Simulation summary

Q: What does DFT-r2SCAN give for monoclinic TiNbC2 (P2/m, no. 10)?
A: The D(E) averaged from about 0.4 eV below to about 0.4 eV above EF is 0.287 states/eV per atom.